Computed values

Q: What does HSE give for the (Fe_Ga + P_N) complex in wurtzite GaN (charge +1, spin 2, about C3v symmetry, nucleus: Fe with 3 N at 1.91 Å and 1 P at 2.22 Å, part of the defect and with the most spin) (remark: may be spin-contaminated)?
A: The local spin population from Voronoi analysis is 3.656 electrons, the atomic s spin population ρs (PAW sphere) is 0.024 electrons, the p-orbital spin population in the atom's PAW sphere is 0.062 electrons and the atomic d spin population ρd (PAW sphere) is 3.505 electrons.

Task: estimate the DD-PBE0 on HSE06 geometries result for the point defect Se_O in β-Ga2O3 (C2/m, no. 12) (charge +1, spin 1/2, on the O site with 3 Ga at a mean 1.91 Å, about C1 symmetry, nucleus: Se with 3 Ga at 2.32 to 2.51 Å and 1 O at 2.56 Å, part of the defect and with the most spin) (remark: this charge is never the stable one).
Answer: local spin population from Voronoi analysis 0.563 electrons

Q: What does HSE give for the (Be_Al + Ti_Al) complex in wurtzite AlN (charge -1, spin 1/2, about Cs symmetry, nucleus: Ti with 5 N at 1.91 to 2.74 Å, part of the defect and with the most spin)?
A: The local spin population from Voronoi analysis is 0.876 electrons, the atomic s spin population ρs (PAW sphere) is 0.006 electrons, the p-orbital spin population in the atom's PAW sphere is 0.006 electrons and the atomic d spin population ρd (PAW sphere) is 0.822 electrons.

Q: What does r2SCAN on HSE06 geometries give for the (W_Hf + Y_Hf) complex in monoclinic HfO2 (charge -1, spin 1, about C1 symmetry, nucleus: Hf with 7 O at 2.05 to 2.25 Å, 3.41 Å from the atom with the most spin)?
A: The local spin population from Voronoi analysis is 0.006 electrons.

Q: What does PBEsol on HSE06 geometries give for the (F_O + Sc_Zr) complex in baddeleyite (ZrO2) (charge +1, spin 1/2, on the O site with 3 Zr at a mean 2.09 Å, about C1 symmetry, nucleus: F with 2 Zr at 2.18 to 2.29 Å and 1 Sc at 2.19 Å, part of the defect, 2.79 Å from the atom with the most spin)?
A: The local spin population from Voronoi analysis is 0.007 electrons.

Task: estimate the PBEsol on HSE06 geometries result for the (Au_Si + Se_Si) complex in diamond cubic Si (charge 0, spin 1/2, about Cs symmetry, nucleus: Si with 4 Si at 2.36 to 2.37 Å, 5.9 Å from the atom with the most spin, mean of 2 alike) (remark: not a gapped ground state in this method; sensitive to the k-mesh).
Answer: local spin population from Voronoi analysis 0.030 electrons

Task: estimate the DD-PBE0 on HSE06 geometries result for the point defect Fe_La in hexagonal La2O3 (charge +2, spin 7/2, about Cs symmetry, nucleus: La with 7 O at 2.33 to 2.71 Å, 5.87 Å from the atom with the most spin, mean of 2 alike).
Answer: local spin population from Voronoi analysis 0.012 electrons

Task: estimate the r2SCAN on HSE06 geometries result for Zn on Ga's site next to Zn on Ga's site in zinc-blende GaP (F-43m) (charge -1, spin 1/2, about C2v symmetry, nucleus: P with 4 Ga at 2.36 to 2.38 Å, 7.7 Å from the atom with the most spin, mean of 2 alike) (remark: probably depends on the cell's size).
Answer: local spin population from Voronoi analysis 0.026 electrons

Task: estimate the DD-PBE0 on HSE06 geometries result for the point defect Rh_i in beta-Si3N4 (P63/m, no. 176) (charge 0, spin 1/2, about C1 symmetry, nucleus: Si with 4 N at 1.73 to 1.75 Å, 3.18 Å from the atom with the most spin).
Answer: local spin population from Voronoi analysis 0.000 electrons

Q: What does PBEsol on HSE06 geometries give for the (Ag_Zn + F_O) complex in wurtzite ZnO (charge +1, spin 1/2, about Cs symmetry, nucleus: F with 3 Zn at 2.08 to 2.11 Å, part of the defect, 2.58 Å from the atom with the most spin)?
A: The local spin population from Voronoi analysis is 0.000 electrons.

Q: What does DD-PBE0 on HSE06 geometries give for the (N_O + Ti_Mg) complex in cubic MgO (Fm-3m, no. 225) (charge +2, spin 1/2, about C2v symmetry, nucleus: Ti with 5 O at 1.98 to 2.01 Å and 1 N at 2.00 Å, part of the defect, 2.0 Å from the atom with the most spin)?
A: The local spin population from Voronoi analysis is -0.020 electrons.

Q: What does r2SCAN on HSE06 geometries give for the point defect C_i in diamond-cubic Ge (at the measured lattice, charge +1, spin 1/2, about C2v symmetry, nucleus: Ge with 4 Ge at 2.43 to 2.45 Å, 3.44 Å from the atom with the most spin, mean of 4 alike)?
A: The local spin population from Voronoi analysis is 0.028 electrons.

Q: What does r2SCAN on HSE06 geometries give for Na on Ga's site in zinc-blende GaAs (F-43m) (charge -1, spin 1/2, about C3v symmetry, nucleus: As with 3 Ga at 2.44 Å and 1 Na at 2.68 Å, with the most spin)?
A: The local spin population from Voronoi analysis is 0.490 electrons.

Task: estimate the r2SCAN on HSE06 geometries result for Mg on Si's site next to vanadium (V, which isn't a vacancy) on Si's site in 4H-SiC (P63mc) (4H polytype, charge 0, spin 1/2, on the hexagonal site of Si and the quasi-cubic site of Si, about C1 symmetry, nucleus: Si with 4 C at 1.85 to 1.89 Å, 1.85 Å from the atom with the most spin, the lower in isotropic coupling's size of 2 such).
Answer: local spin population from Voronoi analysis 0.000 electrons

Task: estimate the DD-PBE0 on HSE06 geometries result for the point defect Cu_Hf in tetragonal HfSiO4 (I41/amd, no. 141) (charge 0, spin 3/2, about Cs symmetry, nucleus: Cu with 6 O at 1.98 to 2.18 Å, part of the defect and with the most spin) (remark: a lower, rearranged state exists; the ground state is unsure).
Answer: local spin population from Voronoi analysis 1.096 electrons

Task: estimate the PBEsol on HSE06 geometries result for the point defect Hf_Y in C-type Y2O3 (charge 0, spin 1/2, on the Y site with 6 O at a mean 2.28 Å, about C1 symmetry, nucleus: Hf with 6 O at 2.06 to 2.14 Å, part of the defect, 3.5 Å from the atom with the most spin).
Answer: local spin population from Voronoi analysis 0.006 electrons

Q: What does HSE give for the point defect Bi_Sn in rutile SnO2 (charge 0, spin 1/2, about D2h symmetry, nucleus: Sn with 6 O at 2.05 to 2.08 Å, 3.25 Å from the atom with the most spin, mean of 2 alike)?
A: The local spin population from Voronoi analysis is 0.002 electrons, the atomic s spin population ρs (PAW sphere) is 0.003 electrons, the p-orbital spin population in the atom's PAW sphere is -0.002 electrons, the atomic d spin population ρd (PAW sphere) is 0.002 electrons and the f-electron spin density integrated over the atomic PAW sphere is 0.001 electrons.

Task: estimate the HSE result for the point defect As_Ge in rutile GeO2 (P42/mnm, no. 136) (charge 0, spin 1/2, about D2h symmetry, nucleus: Ge with 6 O at 1.87 to 1.92 Å, 2.9 Å from the atom with the most spin, mean of 2 alike) (remark: this charge is never the stable one).
Answer: local spin population from Voronoi analysis 0.006 electrons, atomic s spin population ρs (PAW sphere) 0.005 electrons, p-orbital spin population in the atom's PAW sphere -0.002 electrons and atomic d spin population ρd (PAW sphere) 0.002 electrons

Q: What does DD-PBE0 on HSE06 geometries give for the point defect W_i in zinc-blende SiGe (F-43m, no. 216) (an ordered alloy, charge +1, spin 1/2, about C3v symmetry, nucleus: Si with 4 Ge at 2.40 to 2.51 Å and 1 W at 2.44 Å, 2.44 Å from the atom with the most spin, mean of 3 alike) (remark: sensitive to the k-mesh)?
A: The local spin population from Voronoi analysis is 0.021 electrons.

Q: What does HSE give for vanadium incorporated on the titanium sublattice in anatase (TiO2) (charge +2, spin 1/2, about C1 symmetry, nucleus: Ti with 6 O at 1.84 to 2.07 Å, 2.07 Å from the atom with the most spin) (remark: a lower, rearranged state exists)?
A: The local spin population from Voronoi analysis is -0.023 electrons, the atomic s spin population ρs (PAW sphere) is -0.001 electrons, the p-orbital spin population in the atom's PAW sphere is -0.003 electrons and the atomic d spin population ρd (PAW sphere) is -0.023 electrons.

Q: What does HSE give for the point defect Mo_Ti in tetragonal SrTiO3 (I4/mcm, no. 140) (charge -1, spin 3/2, about C4h symmetry, nucleus: Mo with 6 O at 2.02 Å, part of the defect and with the most spin) (remark: some of the distortion may be the host's own)?
A: The local spin population from Voronoi analysis is 1.871 electrons, the atomic s spin population ρs (PAW sphere) is 0.007 electrons, the p-orbital spin population in the atom's PAW sphere is -0.001 electrons, the atomic d spin population ρd (PAW sphere) is 1.724 electrons and the f-electron spin density integrated over the atomic PAW sphere is 0.002 electrons.

Q: What does r2SCAN on HSE06 geometries give for the (Sn_C + V_C) complex in cubic diamond (C) (charge 0, spin 1, about D3d symmetry, nucleus: Sn with 6 C at 2.09 Å, part of the defect, 2.09 Å from the atom with the most spin)?
A: The local spin population from Voronoi analysis is 0.003 electrons.

Q: What does PBEsol on HSE06 geometries give for O on P's site next to a vacancy of In in zinc-blende InP (F-43m) (charge -1, spin 1/2, about Cs symmetry, nucleus: In with 4 P at 2.54 to 2.58 Å, 2.55 Å from the atom with the most spin, mean of 2 alike)?
A: The local spin population from Voronoi analysis is 0.008 electrons.

Q: What does DD-PBE0 on HSE06 geometries give for the (F_O + F_O) complex in zircon-type ZrSiO4 (charge +1, spin 1/2, about C2 symmetry, nucleus: Zr with 6 O at 2.14 to 2.33 Å and 2 F at 2.32 Å, with the most spin) (remark: this charge is never the stable one)?
A: The local spin population from Voronoi analysis is 0.741 electrons.

Task: estimate the HSE result for the (Sr_Hf + Ta_Hf) complex in HfZrO4 (Pc, no. 7) (polar orthorhombic phase, Hf and Zr in alternate (001) planes, charge 0, spin 1/2, about C1 symmetry, nucleus: Ta with 7 O at 1.85 to 2.28 Å, part of the defect, 3.74 Å from the atom with the most spin) (remark: this charge is never the stable one).
Answer: local spin population from Voronoi analysis 0.000 electrons

Q: What does DD-PBE0 on HSE06 geometries give for the (Zr_Si + Zr_Si) complex in quartz (SiO2) (P3221, no. 154) (charge +1, spin 1/2, about C1 symmetry, nucleus: Zr with 4 O at 1.91 to 2.10 Å, part of the defect, 2.1 Å from the atom with the most spin)?
A: The local spin population from Voronoi analysis is -0.004 electrons.